Simulation summary

Ge2Al2S5 in P-3m1, trigonal
functional: OFR2
remark: doubtful: it includes the strain energy of another functional's geometry
heat of formation: -0.68 eV atom⁻¹

Sc2H2ClBr3 in P3m1, trigonal
functional: r2SCAN+D3(BJ)
heat of formation: -1.73 eV atom⁻¹

SnMg3Si2O8 in C2/m, monoclinic
functional: DFT (r2SCAN)
heat of formation: -2.64 eV atom⁻¹

SnCd2GeP2As2 in C2, monoclinic
functional: WC
remark: doubtful: it includes the strain energy of another functional's geometry
heat of formation: -0.07 eV atom⁻¹

MoTaTi4Zr2Ge4 in I4mm, tetragonal
functional: PET-OMAD-S (machine-learned potential)
heat of formation: -0.60 eV atom⁻¹

C4H9As7 in P2_1/m, monoclinic
functional: r2SCAN+D3(BJ)
remark: doubtful: it includes the strain energy of another functional's geometry
heat of formation: 0.27 eV atom⁻¹

MnAsSiO in Pmma, orthorhombic
functional: hybrid DFT (HSE06)
remark: not the ground state; doubtful: it includes the strain energy of another functional's geometry
heat of formation: -0.50 eV atom⁻¹

PtRuP in F-43m, cubic
functional: DFT (r2SCAN)
heat of formation: -0.53 eV atom⁻¹